Ba$_{3}$Ni$_{2}$PtO$_{9}$ (space group P6$_{3}$/mmc) / r2SCAN+U / area-averaged γ of the equilibrium crystal shape (ECS) 0.83 J/m2 / area fraction of the dominant facet family in the Wulff shape 71 % / Wulff shape flatness 1 / elongation of the equilibrium crystal shape 3.21 / 5 nm particle formation energy -1.739 eV per atom
ZrPdAu (space group Pnma) / r²SCAN / mass per unit volume 12.18 g/cm³ / decomposition energy ΔE$_{d}$ (compound minus competing phases) 10 meV per atom / atomization energy per atom 5.19 eV per atom / electronic density of states at the Fermi level N(E$_{F}$) 0.37 per eV per atom
monoclinic GaAlO$_{3}$ / HSE / net magnetic moment μ 0.0 Bohr magnetons per atom
CsSrMgF$_{5}$ (space group P4/nmm) / r2SCAN+rVV10 / mass per unit volume 4.68 g/cm³ / atomization energy per atom 4.90 eV per atom
LaAlN2 (space group P21/c) / HSE / calculated E$_{gap}$ 3.6 eV
Zr$_{4}$MoC$_{2}$N$_{2}$ (space group I4/mmm), (001)-oriented surface / r²SCAN / E$_{surf}$ 1.2 J/m2
Ir$_{2}$B (space group P2$_{1}$/m) / r²SCAN / mass per unit volume 17.70 g/cm³ / decomposition energy ΔE$_{d}$ (compound minus competing phases) -1 meV per atom / atomization energy per atom 6.99 eV per atom / electronic density of states at the Fermi level N(E$_{F}$) 0.43 per eV per atom
Hg$_{2}$CdTe$_{3}$ (space group Cc) / r2SCAN+rVV10 (remark: 100% if the elements aren't told apart) / area fraction of the dominant facet family in the Wulff shape 33 %
AgAl2PSeS (space group C2) / HSE / volume 22 Å³ per atom
CaAl$_{2}$O$_{4}$ (space group Cmcm), (130)-oriented surface / r²SCAN (remark: on (130), C next to Al, H to O) / r2SCAN final-state (FS) energy of CH$_{4}$ split into neighbouring adsorbates 0.75 eV
ScSbO4 (space group I41/a) / r2SCAN+rVV10 / effective mass of electrons 0.50 m_0
ordered Sr$_{0.5}$Ca$_{0.5}$O$_{2}$ (space group C2) / HSE / calculated lowest direct bandgap 5.26 eV
TlCu$_{7}$Pd$_{24}$S$_{14}$ (space group Cm), (001)-oriented surface / r²SCAN / H$_{2}$ adsorption energy ΔE$_{ads}$ in the molecular state from r2SCAN -0.50 eV
Zr$_{5}$Ir$_{3}$Au$_{7}$ (space group I4mm) / r²SCAN / enthalpy of formation -0.7 eV per atom
La12UIr5O36 (space group P-1) / r²SCAN / shear modulus 33 GPa / E 86 GPa
ReTc$_{3}$O (space group P$\bar{3}$m1) / r²SCAN / decomposition energy ΔE$_{d}$ (compound minus competing phases) 16 meV per atom / electronic density of states at the Fermi level N(E$_{F}$) 0.56 per eV per atom
LiTaGa$_{2}$ (space group P4/mmm), (211)-oriented surface / GGA-PBEsol / E$_{surf}$ 1.6 J/m2
LiLaNdSbO$_{6}$ (space group P$\bar{1}$) / r²SCAN / shear modulus 58 GPa / E 147 GPa
Ag$_{2}$MgHf$_{3}$Se$_{8}$ (space group R$\bar{3}$m) / HSE / volume 25 Å³ per atom
Nb$_{2}$CBi (space group P$\bar{3}$m1) / r²SCAN / enthalpy of formation -0.4 eV per atom
CsTa₂₈Nb₁₆Bi₈ (space group P4/mmm, no. 123) / r²SCAN / mass per unit volume 11.66 g/cm³ / decomposition energy ΔE$_{d}$ (compound minus competing phases) 28 meV per atom / atomization energy per atom 6.53 eV per atom / electronic density of states at the Fermi level N(E$_{F}$) 1.02 per eV per atom
NbRe$_{2}$C$_{2}$ (space group R$\bar{3}$m) / r²SCAN / calculated E$_{gap}$ 0.0 eV
Cs$_{5}$RbPtTe$_{2}$ (space group Amm2) / DD-r2SCANH with spin-orbit coupling / calculated E$_{gap}$ 2.8 eV
Ca$_{2}$YAgAsBr$_{5}$ (space group P3m1) / r2SCAN+rVV10 / mass per unit volume 4.23 g/cm³ / decomposition energy ΔE$_{d}$ (compound minus competing phases) 67 meV per atom / atomization energy per atom 4.08 eV per atom
Cs2NaLuH6 (space group Fm-3m) / r²SCAN / net magnetic moment μ 0.0 Bohr magnetons per atom
CaY$_{2}$HfTe$_{6}$ (space group C2/m) / HSE / calculated E$_{gap}$ 1.3 eV
PbPtTe (space group P2$_{1}$3) / r²SCAN / net magnetic moment μ 0.0 Bohr magnetons per atom
Lu3Al5O12 (space group Ia-3d), ion: Li, by: interstitial, directions: 1 / a search for hops corrected in HSE06 (with a learned potential, which alone relaxed some or all structures) / HSE06-calculated migration energy E$_{m}$ of Li_i along the easiest route 0.25 eV
LaYTiO$_{5}$ (space group P2$_{1}$/m) / r²SCAN / shear modulus 59 GPa / E 152 GPa
CsSc$_{2}$S$_{3}$ (space group P$\bar{3}$m1) / r²SCAN / shear modulus 40 GPa / E 99 GPa
ZnBe(CN$_{2}$)$_{2}$ (space group I$\bar{4}$2d) / r²SCAN / net magnetic moment μ 0.0 Bohr magnetons per atom
NaZnAl$_{13}$Te$_{20}$ (space group P1) / r²SCAN / volume 33 Å³ per atom